First-principles data

Compound & Case & Method & Remark & Stiffness matrix element C44 [GPa] & Stiffness matrix element C55 [GPa] & Stiffness matrix element C66 [GPa] \\
\hline
polar orthorhombic (Pca2_1) Hf₀.₅Zr₀.₅O₂, La on 6.25% of cation sites, Ga on 6.25% of cation sites, compensating O vacancies on 3.12% of O sites & no applied stress, random alloy modelled by one Hf₁₄Zr₁₄La₂Ga₂O₆₂ SQS, single-domain, axis convention: 1 the longest axis, 3 parallel to P on the fluorite-referenced branch & r²SCAN+rVV10 & not checked against measurements & 81 & 74 & 102 \\
polar orthorhombic ZrO₂ with Ge substituting for 6.25% of the cations & biaxially strained (0%) (111) film, one Zr₃₀Ge₂O₆₄ special quasi-random supercell, monodomain state, direction 1 the long axis and direction 3 the polar axis, with P measured from fluorite & r²SCAN+rVV10 & not checked against measurements & 80 & 65 & 103 \\
polar orthorhombic (Pca21) HfO2 with Gd on 6.25% of the cation sites and compensating vacancies on 1.56% of the O sites & (001) film at -3% biaxial strain, one quasi-random Hf30Gd2O63 cell, single domain, axis 1 the long one and 3 along the polarization as counted from fluorite & DFT-PBEsol & not checked against measurements & 89 & 93 & 138 \\
polar orthorhombic Hf₀.₅Zr₀.₅O₂ with Sn substituting for 6.25% of the cations & biaxially strained (-2%) (001) film, one Hf₁₅Zr₁₅Sn₂O₆₄ special quasi-random supercell, monodomain state, direction 1 the long axis and direction 3 the polar axis, with P measured from fluorite & r²SCAN+rVV10 & not checked against measurements & 98 & 103 & 152 \\
polar orthorhombic (Pca21) HfO2 with Eu on 12.5% of the cation sites and compensating vacancies on 3.12% of the O sites & stress-free, one quasi-random Hf28Eu4O62 cell, single domain, axis 1 the long one and 3 along the polarization as counted from fluorite & DFT (LDA) & not checked against measurements & 76 & 65 & 104 \\
vacancy-compensated Er-doped Pca2₁ Hf₀.₅Zr₀.₅O₂, Er on 6.25% of cation sites and vacancies on 1.56% of O sites & biaxially strained (-2%) (001) film, one Hf₁₅Zr₁₅Er₂O₆₃ special quasi-random supercell, monodomain state, direction 1 the long axis and direction 3 the polar axis, with P measured from fluorite & r²SCAN+rVV10 & not checked against measurements & 90 & 92 & 135 \\
polar orthorhombic (Pca21) HfO2 with Al on 3.12% of the cation sites and F on 1.56% of the anion sites & stress-free, one quasi-random Hf31AlO63F cell, single domain, axis 1 the long one and 3 along the polarization as counted from fluorite & DFT (r2SCAN) & not checked against measurements & 93 & 85 & 127 \\
polar orthorhombic (Pca21) HfO₂ with Al on 6.25% of the cation sites and V on 6.25% of the cation sites & no applied stress, random alloy modelled by one Hf₂₈Al₂V₂O₆₄ SQS, single-domain, axis convention: 1 the longest axis, 3 parallel to P on the fluorite-referenced branch & hybrid DFT (HSE06) & not checked against measurements; the polar phase is strongly distorted & 80 & 18 & 63 \\
polar orthorhombic (Pca2_1) Hf₀.₅Zr₀.₅O₂, Y on 12.5% of cation sites, Ce on 6.25% of cation sites, compensating O vacancies on 3.12% of O sites & no applied stress, random alloy modelled by one Hf₁₃Zr₁₃Y₄Ce₂O₆₂ SQS, single-domain, axis convention: 1 the longest axis, 3 parallel to P on the fluorite-referenced branch & r²SCAN+rVV10 & not checked against measurements; the polar phase is strongly distorted; a more distorted form of the stress-free polar phase is lower & 72 & 65 & 83 \\
vacancy-compensated Mg-doped Pca2₁ HfO₂, Mg on 3.12% of cation sites and vacancies on 1.56% of O sites & biaxially strained (+1%) (001) film, one Hf₃₁MgO₆₃ special quasi-random supercell, monodomain state, direction 1 the long axis and direction 3 the polar axis, with P measured from fluorite & DFT-PBEsol & not checked against measurements & 83 & 76 & 113 \\
polar orthorhombic (Pca21) HfO2 with Gd on 3.12% of the cation sites and Nb on 3.12% of the cation sites & stress-free, one quasi-random Hf30GdNbO64 cell, single domain, axis 1 the long one and 3 along the polarization as counted from fluorite & r²SCAN+rVV10 & not checked against measurements & 96 & 96 & 138 \\
polar orthorhombic Hf₀.₅Zr₀.₅O₂ (space group Pca2₁) & biaxially strained (+2%) (001) film, one Hf₁₆Zr₁₆O₆₄ special quasi-random supercell, monodomain state, direction 1 the long axis and direction 3 the polar axis, with P measured from fluorite & r²SCAN+rVV10 & not checked against measurements & 88 & 76 & 110 \\
polar orthorhombic (Pca21) ZrO₂ with La on 6.25% of the cation sites and Ta on 6.25% of the cation sites & no applied stress, random alloy modelled by one Zr₂₈La₂Ta₂O₆₄ SQS, single-domain, axis convention: 1 the longest axis, 3 parallel to P on the fluorite-referenced branch & DFT (r2SCAN) & not checked against measurements & 81 & 74 & 110 \\
vacancy-compensated Ca-doped Pca2₁ ZrO₂, Ca on 3.12% of cation sites and vacancies on 1.56% of O sites & biaxially strained (+1%) (111) film, one Zr₃₁CaO₆₃ special quasi-random supercell, monodomain state, direction 1 the long axis and direction 3 the polar axis, with P measured from fluorite & DFT (r2SCAN) & not checked against measurements & 77 & 67 & 101 \\
polar orthorhombic (Pca21) ZrO2 with Ga on 3.12% of the cation sites and Nb on 3.12% of the cation sites & stress-free, one quasi-random Zr30GaNbO64 cell, single domain, axis 1 the long one and 3 along the polarization as counted from fluorite & DFT (LDA) & not checked against measurements & 82 & 88 & 123 \\
polar orthorhombic (Pca21) ZrO2 with Mg on 3.12% of the cation sites and compensating vacancies on 1.56% of the O sites & (001) film at +2% biaxial strain, one quasi-random Zr31MgO63 cell, single domain, axis 1 the long one and 3 along the polarization as counted from fluorite & DFT-PBEsol & not checked against measurements & 71 & 58 & 89 \\